{"compound": "monoclinic W3Pr2O12", "space_group": "C2/c", "method": "HSE06", "remark": "4f moments left out", "magnetic moment [μB/atom]": 0.00}